Computed values

low-density non-crystalline InGaZnO4 (mass density 5.53 g/cm³), In atom (neighbours O at 2.02, 2.07, 2.12, 2.13 and 2.64 Å; nearest metal Zn at 3.03 Å; 2.85 Å from the defect) at interstitial H (charge +1; as a hydroxyl; nearest metals Ga at 2.3 Å, Ga at 2.3 Å, Zn at 2.5 Å, In at 2.9 Å and In at 3.0 Å) / r2SCAN ΔSCF (remark: not checked against measurements; a learned potential made the glass; includes a lasting rearrangement of the glass; without the cell's charged background, about 0.2 eV higher per unit of positive charge) / core-level In 3d binding-energy shift (relative to its element's mean in the defect-free film) 0.05 eV